Calculations on Ag5Si3 [C2/m] with HSE03 yield a theoretical bandgap of 0.0 eV. Calculations on monoclinic Ga4NP2Sb [Pm] with PET-MAD-S 1.6 (machine-learned potential) yield a formation enthalpy of -0.2 eV atom⁻¹. With r2SCAN+rVV10, we obtain for cubic MgCd3O [Pm-3m] a theoretical bandgap of 0.0 eV. Calculations on monoclinic Ti3ZrO8 [Pm] (uniaxial strain ∥ [010]: +1.2%) with DD-RSH-CAM yield a theoretical minimum direct band gap of 5.229 eV. Calculations on hexagonal Co3Mn [P6_3/mmc] (under biaxial strain of -1% in the (0001) plane) with MACE-MPA-0 (machine-learned potential) yield a cell volume per atom of 11 Å^3/atom. Calculations on In2Ga2Te3S [Cmmm] with r2SCAN yield a formation enthalpy of -0.4 eV atom⁻¹. Calculations on monoclinic RhLi3H6 [C2/m] with PET-OMat-S (machine-learned potential) yield an isotropic shear modulus μ (Hill approximation) of 23.82 GPa, a Young's modulus (Voigt–Reuss–Hill average) of 60.93 GPa, a Poisson's ratio (Voigt–Reuss–Hill average) of 0.279, a longitudinal sound speed in the polycrystalline material of 5.363 km s⁻¹, a polycrystalline shear wave velocity of 2.969 km s⁻¹ and a Debye temperature from elastic constants of 492.9 K. With PBEsol, we obtain for tetragonal AlCuTe2 [I-42d] (uniaxial strain ∥ [001]: -2.25%) a hole eff. mass (directional harmonic avg.) of 0.235 m₀, a strain energy per atom of 1.874 meV per atom and a tension-positive uniaxial stress of -0.951 GPa. Calculations on Ca2Pt2In [C2/c] (+0.5% biaxial strain in the (100) plane) with HSE06 yield a theoretical bandgap of 0.0 eV. With HSE12s, we obtain for orthorhombic MoTiHf4 [Amm2] a density of electronic states g(E) within roughly 0.2 eV on either side of the Fermi level of 0.790 states/eV per atom. Calculations on trigonal ZnHgMg2Te4 [P3m1] with r2SCAN yield a cell volume per atom of 33 Å^3/atom. Calculations on Bi2TeO6 [Cmce] (-2% biaxial strain in the (100) plane) with r2SCAN yield a d_max from O to its first coordination shell of 2.322 Å and a lattice strain Δd/d0 of the (100) planes of 1.359 %.